Simulation summary

crystal; symmetry; system; functional; remark; result; experiment
Zr6C5N; #164; neutral vacancy on the Zr sublattice (V(Zr)) (site 1 of 3), supercell of 36 atoms; PBEsol; -; density of states within about 0.4 eV of the Fermi energy 0.207 states/eV per atom; -
MoRu; #187; -; rev-vdW-DF2; -; density of states within about 0.4 eV of the Fermi energy 0.950 states/eV per atom; -
NbWSe2Te2; P3m1; -; optB88-vdW; -; density of states within about 0.4 eV of the Fermi energy 0.458 states/eV per atom; -
TaWSi4; #65; -; r2SCAN+SOC; -; density of states within about 0.4 eV of the Fermi energy 0.235 states/eV per atom; -
ThPt2Si2; #71; Fe replacing Pt (Fe(Pt)), doped with 25% iron and biaxially strained by -1.2% in the (100) plane; PBEsol; -; "density of states within about 0.4 eV of the Fermi energy 0.615 states/eV per atom; degree of spin polarisation around E_F 3.80 %; net spin magnetic moment per cell 1.44 μB; maximum atom-resolved spin moment 1.329 μB"; -
RuIr6; C2/m; neutral Ir vacancy (next to 9 Ir and 3 Ru), 28-atom cell; PW91; -; density of states within about 0.4 eV of the Fermi energy 0.962 states/eV per atom; -
NbRu2Al; #225; -; optB88-vdW; -; density of states within about 0.4 eV of the Fermi energy 0.118 states/eV per atom; -
omega-phase Ti; -; neutral Ti vacancy (V(Ti)) (14-fold site), supercell of 36 atoms; LDA; -; density of states within about 0.4 eV of the Fermi energy 1.238 states/eV per atom; -
InAs; #166; Sn replacing In (Sn(In)), doped with 6.25% tin and biaxially strained by +0.8% in the (111) plane; PBEsol; -; density of states within about 0.4 eV of the Fermi energy 0.534 states/eV per atom; -
Nb4RuAlC2; #164; B replacing C (B(C)) (site 1 of 3), 8.33% B substitution; LDA; -; density of states within about 0.4 eV of the Fermi energy 0.487 states/eV per atom; -
L12 LaSn3; #221; -; TPSS; -; density of states within about 0.4 eV of the Fermi energy 0.545 states/eV per atom; -
HfTi2C3; #164; W replacing Ti (W(Ti)), 25% W substitution; PBE; -; density of states within about 0.4 eV of the Fermi energy 0.225 states/eV per atom; -
HfTi2NbN4; #156; -; PBE; -; density of states within about 0.4 eV of the Fermi energy 0.397 states/eV per atom; -
Cu; -; substitutional Pd (Pd(Cu)), sublattice concentration 1/27; LDA; doubtful; density of states within about 0.4 eV of the Fermi energy 0.270 states/eV per atom; -
α-Fe; -; -; r2SCAN; -; "density of states within about 0.4 eV of the Fermi energy 0.715 states/eV per atom; degree of spin polarisation around E_F -37.09 %; maximum atom-resolved spin moment 2.679 μB"; ordered moment = 2.22 μB (bcc, for Fe, polarised neutron diffraction)
Hf3ZrTi2N6; #2; vanadium replacing Ti, sublattice concentration 1/4; LDA; -; "density of states within about 0.4 eV of the Fermi energy 0.383 states/eV per atom; degree of spin polarisation around E_F 0.27 %; maximum atom-resolved spin moment 0.964 μB"; -
Hf2CN; #123; -; WC; -; density of states within about 0.4 eV of the Fermi energy 0.227 states/eV per atom; -
NiTe2; C2/m; Co substituting for Ni, under -0.75% of biaxial strain in the (10-10) plane, 1 in 8; PBE+D2; -; density of states within about 0.4 eV of the Fermi energy 0.513 states/eV per atom; -
D023 ZrAl3; #139; neutral vacancy on the Al sublattice (V(Al)) (site 2 of 3), supercell of 40 atoms; PBEsol; -; density of states within about 0.4 eV of the Fermi energy 0.318 states/eV per atom; -
Si2GeC; #115; -; PBE; -; density of states within about 0.4 eV of the Fermi energy 0.185 states/eV per atom; -
WGeSi; Cmcm; As substituting for Si, 1 in 12; r2SCAN; -; density of states within about 0.4 eV of the Fermi energy 0.187 states/eV per atom; -
ZrReSi; P31m; neutral Re vacancy, 27-atom cell; PBEsol; -; density of states within about 0.4 eV of the Fermi energy 0.377 states/eV per atom; -
Ti3VSi8; #21; -; optB88-vdW; -; density of states within about 0.4 eV of the Fermi energy 0.315 states/eV per atom; -
NiTeSe; #156; neutral vacancy on the Se sublattice (V(Se)), supercell of 27 atoms; rev-vdW-DF2; -; density of states within about 0.4 eV of the Fermi energy 0.542 states/eV per atom; -
IrCo2NiAl4; #47; Cu replacing Co (Cu(Co)) (site 1 of 2), 12.5% Cu substitution; PBEsol; -; "density of states within about 0.4 eV of the Fermi energy 0.431 states/eV per atom; degree of spin polarisation around E_F 4.39 %; net spin magnetic moment per cell 1.63 μB; maximum atom-resolved spin moment 0.352 μB"; -
Ti2OSSe; #187; neutral vacancy on the S sublattice (V(S)) (6-fold site), supercell of 30 atoms; LDA; -; density of states within about 0.4 eV of the Fermi energy 0.726 states/eV per atom; -
Ti2HgC2; P4mm; -; PBE; -; density of states within about 0.4 eV of the Fermi energy 0.312 states/eV per atom; -
double perovskite Ba2CoWO6; -; -; PBE; doubtful; "density of states within about 0.4 eV of the Fermi energy 0.316 states/eV per atom; degree of spin polarisation around E_F -98.64 %"; -
Ta5NbN6; #8; neutral vacancy on the Ta sublattice (V(Ta)) (site 3 of 4), supercell of 24 atoms; r2SCAN; doubtful; density of states within about 0.4 eV of the Fermi energy 0.233 states/eV per atom; -
NbS2; -; two-dimensional crystal; optB88-vdW; doubtful; density of states within about 0.4 eV of the Fermi energy 0.691 states/eV per atom; -
W2MoSi6; #12; -; r2SCAN; -; density of states within about 0.4 eV of the Fermi energy 0.099 states/eV per atom; -
FeGa2Te4; #111; neutral native Fe interstitial (Fe(i)), supercell of 28 atoms; PBEsol; not the ground state; "density of states within about 0.4 eV of the Fermi energy 0.525 states/eV per atom; degree of spin polarisation around E_F -64.42 %; net spin magnetic moment per cell 17.81 μB; maximum atom-resolved spin moment 2.968 μB"; -